First-principles data

We ran r2SCAN+rVV10 on KNa2GdI6 (space group R3) and found that its crystal density is 4.09 g/cm³, its formation energy with respect to competing phases is 32 meV atom⁻¹ and its cohesion energy is 3.16 eV/atom. When a Ga$_{2}$MgTe$_{4}$(100) slab (space group I$\bar{4}$, no. 82) is calculated with r²SCAN, the surface energy per unit area is 0.42 J m⁻². We ran r²SCAN on the (210) surface of SrCaSn (space group Pnma) and found that its surface energy per unit area is 0.72 J m⁻². When orthorhombic perovskite InBiO$_{3}$ (space group Pna2$_{1}$, no. 33) is calculated with r2SCAN+rVV10, the calculated band gap is 3.42 eV. When InAsO$_{3}$ (space group Pnma, no. 62) is calculated with r2SCAN+rVV10, the net magnetic moment μ is 0.00 μ_B/atom. We ran HSEsol on MgHg2Cd2Te5 (space group I-4m2) and found that its formation enthalpy is -0.52 eV/atom. When AlGeTe3 (space group P-31m) (carriers: electrons) is calculated with HSE06 with spin-orbit coupling where it matters, over all directions, the m$_{e}$* is 0.45 m_0. We ran r2SCAN+rVV10 on weberite-type Na$_{2}$Te$_{2}$O$_{7}$ and found that its net magnetic moment μ is 0.00 μ_B/atom. When Mn$_{4}$Sr$_{7}$O$_{13}$ (space group P2$_{1}$/c, no. 14) is calculated with r²SCAN, the net magnetic moment μ is 0.00 μ_B/atom. We ran r²SCAN on an isolated Cr solute atom in ordered TiGe$_{1.5}$Si$_{0.5}$ (space group C222$_{1}$, no. 20) and found that its ΔH$_{sol}$(Cr) is 0.42 eV, its ΔH$_{sol}$(Cr) at saturation is 0.76 eV and its V(cell with one Cr solute) − V(pristine cell) is -3.2 Å^3. When NiSc7Br12 (space group R-3) is calculated with a learned potential, on slabs that it relaxed and DFT didn't, the average surface energy of the equilibrium crystal shape from slabs relaxed with a machine-learned potential rather than DFT is 0.32 J m⁻², the surface area share of the dominant form in the equilibrium morphology (slabs relaxed by ML potential, not DFT) is 65 %, the equilibrium morphology flatness from MLFF-optimised slabs without DFT re-optimisation is 1, the elongation of the Wulff construction from slabs optimized with a machine learning interatomic potential but not with DFT is 1.89 and the Wulff shape sphericity (MLIP-relaxed slabs, no DFT relaxation) is 0.865. We ran r²SCAN on interstitial Ne in HfTiPd6 (space group P63/mmc) and found that its E$_{b}$ of one added Ne atom is -5.32 eV, its relaxation volume of one Ne interstitial is 19.7 Å^3 and its change in total magnetic moment of the cell on adding one Ne atom is 0.00 μB. When the (010) surface of Cd3TeS2 (space group Cc) is calculated with r2SCAN+rVV10, the surface energy per unit area is 0.44 J m⁻². We ran r²SCAN on an AlScY(041) slab (space group Cmcm, no. 63) and found that its surface energy per unit area is 1.34 J m⁻². We ran r²SCAN on a Ta$_{5}$N$_{6}$(10$\bar{1}$2) slab (space group P6$_{3}$/mcm, no. 193) (remark: on (10−12), O next to Ta, H to N and Ta) and found that its activation barrier E$_{a}$ for H$_{2}$O(ads) dissociation calculated with the r2SCAN functional is 0.16 eV and its r2SCAN TS energy for H$_{2}$O dissociation relative to the gas-phase molecule and clean surface is -1.113 eV. When a HfGe$_{2}$(021) slab (space group Cmcm, no. 63) is calculated with r2SCAN+rVV10, the surface energy per unit area is 1.28 J m⁻². When ordered Mg$_{0.2}$Zn$_{0.8}$S (space group I$\bar{4}$, no. 82) is calculated with DD-RSH-CAM with spin-orbit coupling, the calculated band gap is 4.33 eV. When schafarzikite-type NiSb$_{2}$O$_{4}$ (element: Ni) is calculated with PBEsol+U+V, the mean linear-response U is 8.08 eV, the mean linear-response V (metal–ligand) is 0.92 eV and the PBEsol+U+V d-orbital weight at the VBM is 4 %. We ran RPBE on a MnNa$_{4}$O$_{4}$(011) slab (space group P$\bar{1}$, no. 2) (remark: relaxed again to a volume 11% larger than its try's) and found that its hydrogen adsorption energy calculated with the RPBE functional is 0.12 eV. We ran r²SCAN on GaZr$_{2}$C (space group P6$_{3}$/mmc, no. 194) and found that its net magnetic moment μ is 0.00 μ_B/atom. When ZrNiSi2 (space group Pbam) is calculated with r²SCAN, the formation enthalpy is -0.72 eV/atom. When Li2CuSn (space group F-43m) is calculated with r2SCAN+rVV10, the elongation of the Wulff polyhedron is 1, the particle flatness (Wulff model) is 1, the Wulff-shape surface energy Σγ_hkl A$_{hkl}$/ΣA_hkl is 0.825 J m⁻² and the E$_{form}$ (5 nm NP) is -0.227 eV/atom. We ran RPBE on the (111) surface of Mo3Pd13 (space group Amm2) (remark: on the MoPd3 side of (111), next to Mo) and found that its RPBE activation energy for H$_{2}$* dissociation is 0.03 eV and its transition-state energy E$_{TS}$ for dissociative adsorption of H$_{2}$ with the RPBE functional is -0.25 eV. When the (001) surface of MgNi2P (space group Pnma) (no spin) is calculated with r²SCAN, the surface energy per unit area is 1.40 J m⁻². When ThCu3 (space group P63/mmc) is calculated with r²SCAN, the net magnetic moment μ is 0.00 μ_B/atom. We ran r²SCAN on HfTlF$_{5}$ (space group P2$_{1}$/c, no. 14) and found that its self-trapped hole level depth is 3.18 eV, its hole self-trapping energy is 1.37 eV and its activation energy for hole hopping is 0.52 eV. When an anti-Ruddlesden-Popper Ca$_{4}$Sb$_{2}$O(001) slab is calculated with HSE06, as a correction to r2SCAN, the electron affinity (EA) from the HSE06 hybrid functional is 2.59 eV and the HSE06 E$_{vac}$ − E$_{VBM}$ at the most stable surface is 4.15 eV. When ZnHfN2 (space group P3m1) is calculated with r²SCAN, the r2SCAN electronic dielectric constant is 7.47. We ran r²SCAN on a LaKO$_{2}$(0001) slab (space group R$\bar{3}$m, no. 166) and found that its surface energy per unit area is 0.62 J m⁻². When ZrTi2S (space group Cmcm) is calculated with r²SCAN, the formation enthalpy is -0.97 eV/atom. When a Sn$_{8}$AlZn$_{7}$As$_{16}$(103) slab (space group I$\bar{4}$, no. 82) is calculated with r²SCAN, the surface energy per unit area is 0.65 J m⁻². When Pd6S (space group P-31c) is calculated with r2SCAN+rVV10, the calculated band gap is 0.00 eV.